{"compound": "clean InN(0001)-(2×2) with In adatoms", "system": "reaction N2H4(g) → N2H3* + H* (dissociative adsorption; N2H3 goes to the In rest atom and H to the In adatom) at an adatom and the nearest rest atom (bare In and bare In), 1.30 nm² surface cell", "method": "transition-state theory on HSE06-D3(BJ)//r²SCAN+rVV10", "remark": "r2SCAN+rVV10 missed its lab check on barriers; its electronic state is in doubt", "log10 of the rate of crossing the barrier in s⁻¹ (from the gas at 1 Torr, per free site, 550 °C)": 3.3, "log10 of the rate of crossing the barrier in s⁻¹ (from the gas at 1 Torr, per free site, 700 °C)": 3.1}
{"compound": "β-Si3N4(10-10) with 4.5 NH2 and 4.5 NH per nm²", "system": "etch step (*N)3SiF + HCl(g) → (*N)2SiClF + *NH (HCl breaking the Si-N back bond), 1.32 nm² cell", "method": "transition-state theory on r²SCAN+rVV10", "remark": "this method missed its lab check on barriers; a higher saddle may lie on the way", "log10 of the rate of crossing the barrier in s⁻¹ (from the gas at 1 Torr, per free site, 600 °C)": -3.4}
{"compound": "(2×1) Si0.5Ge0.5(100) with one fluorine atom chemisorbed on each atom of the surface dimers", "system": "etch step F2(g) → F (on a further Ge and a further Si) + F (on the site's neighbour Si), with the surface's Ge-Si parted (the first reaction of F2 near the Ge-Si back bond of (*Ge)(*Si)(*SiF)GeF), at a site with one Ge that starts bonded to F at 1.75, Si at 2.40, Si at 2.47 and Ge at 2.44 Å, 1.22 nm² cell", "method": "transition-state theory on HSE06-D3(BJ)//r²SCAN+rVV10", "remark": "r2SCAN+rVV10 missed its lab check on barriers; another bond may react more easily; one random arrangement of the alloy; the saddle may be that of another motion", "log10 of the rate of crossing the barrier in s⁻¹ (from the gas at 1 Torr, per free site, 25 °C)": 3.5, "log10 of the rate of crossing the barrier in s⁻¹ (from the gas at 1 Torr, per free site, 250 °C)": 3.6, "log10 of the rate of crossing the barrier in s⁻¹ (from the gas at 1 Torr, per free site, 600 °C)": 3.8}
{"compound": "hydroxylated α-Al2O3(0001) slab carrying 15.3 bridging OH groups per square nanometre", "system": "reaction O-AlMeCl* + N2O → O-AlCl(OMe)* + N2 (oxidant's insertion; following O-H* + AlMe2Cl → O-AlMeCl* + CH4; the grafted Al is bonded to one O and two OH of the surface), 1.37 nm² supercell", "method": "transition-state theory on RPBE//r²SCAN+rVV10", "remark": "not checked against measurements", "log10 of the rate of crossing the barrier in s⁻¹ (from the gas at 1 Torr, per free site, 100 °C)": -23.5, "log10 of the rate of crossing the barrier in s⁻¹ (from the gas at 1 Torr, per free site, 200 °C)": -18.1, "log10 of the rate of crossing the barrier in s⁻¹ (from the gas at 1 Torr, per free site, 300 °C)": -14.5, "log10 of the rate of crossing the barrier in s⁻¹ (from the gas at 1 Torr, per free site, 400 °C)": -12.0}